GeSb2Se4 in R3m, Ti_Sb (site 1 of 2), 25% Ti
functional: rev-vdW-DF2
lattice parameter a: 3.923 Å
unit-cell parameter c: 39.57 Å
avg. dopant–NN distance (6 neighbors): 2.673 Å
volume change per atom: -3.322 %

Si6GeC5 in P31m, Bi substituting for Si (site 2 of 3), 5.56% Bi
functional: DFT (r2SCAN)
lattice parameter a: 5.620 Å
unit-cell parameter c: 5.367 Å
avg. dopant–NN distance (4 neighbors): 2.313 Å
volume change per atom: 4.057 %

Ni3Fe, (111) film, about 8 Å thick
functional: DFT-PBEsol
lattice parameter a: 4.933 Å
mean distance to the closest neighbouring atom: 2.414 Å
vertical distance between the top and bottom atoms: 5.972 Å

SnSi6C7 in R3m
functional: DFT-PBEsol
lattice parameter a: 3.148 Å
unit-cell parameter c: 54.31 Å

gallium nitride (GaN), under +0.75% of biaxial strain in the (0001) plane
functional: DFT-PBE
lattice parameter a: 3.243 Å
unit-cell parameter c: 5.225 Å
measured: unstrained GaN (wurtzite, P63mc): a = 3.19, c = 5.189 Å (298 K)

Cd4SnSiO8 in F-43m, In substituting for Cd, 25% In
functional: DFT-PBE
lattice parameter a: 9.095 Å
avg. dopant–NN distance (6 neighbors): 2.281 Å
volume change per atom: 1.183 %

stannite-type HgCu2GeS4, Cd_Cu, 25% Cd
functional: DFT (r2SCAN)
lattice parameter a: 5.724 Å
unit-cell parameter c: 10.37 Å
avg. dopant–NN distance (4 neighbors): 2.549 Å
volume change per atom: 6.645 %

θ-CuAl2 in I4/mcm
functional: DFT-PBE
lattice parameter a: 6.055 Å
unit-cell parameter c: 4.886 Å
volumetric mass density: 4.357 g cm⁻³
mean distance to the closest neighbouring atom: 2.538 Å
shortest interatomic distance d_min: 2.443 Å
measured: a = 6.066, c = 4.874 Å (θ (tetragonal)), density = 4.34 g/cm³ (θ, tetragonal)

Mg4P2Se in P4/mmm, Sb_Se, 1 in 4
functional: DFT (LDA)
lattice parameter a: 5.300 Å
unit-cell parameter c: 5.249 Å
avg. dopant–NN distance (6 neighbors): 2.745 Å
volume change per atom: 2.337 %

lead titanium hafnium oxide (Pb2TiHfO6) in Pmm2
functional: DFT (LDA)
lattice parameter a: 3.982 Å
cell parameter along the b axis: 7.875 Å
unit-cell parameter c: 4.134 Å

Mo, W_Mo, 6.25% W
functional: DFT-PBEsol
lattice parameter a: 3.132 Å
avg. dopant–NN distance (8 neighbors): 2.714 Å
volume change per atom: 0.084 %

SiO2 in P1, Bi_Si (site 3 of 4), 25% Bi
functional: DFT-PBEsol
lattice parameter a: 5.025 Å
cell parameter along the b axis: 7.824 Å
unit-cell parameter c: 7.370 Å
avg. dopant–NN distance (4 neighbors): 2.119 Å
volume change per atom: 10.18 %

silver antimonide (Ag3Sb) in Pmm2, Zn_Ag (site 3 of 3), 16.7% Zn
functional: DFT (r2SCAN)
lattice parameter a: 3.349 Å
cell parameter along the b axis: 4.546 Å
unit-cell parameter c: 5.167 Å
avg. dopant–NN distance (12 neighbors): 3.009 Å
volume change per atom: -0.117 %

Ag2GaAlS4 in I-4, Cd substituting for Ga, 1 in 5
functional: DFT-PBEsol
lattice parameter a: 5.646 Å
unit-cell parameter c: 10.56 Å
avg. dopant–NN distance (4 neighbors): 2.488 Å
volume change per atom: 1.090 %

ZnMgSSe in P3m1
functional: DFT (r2SCAN)
lattice parameter a: 3.998 Å
unit-cell parameter c: 13.12 Å
volumetric mass density: 3.671 g cm⁻³
mean distance to the closest neighbouring atom: 2.407 Å
shortest interatomic distance d_min: 2.333 Å

ZnCd3Se4 in P-43m
functional: DFT (r2SCAN)
lattice parameter a: 6.015 Å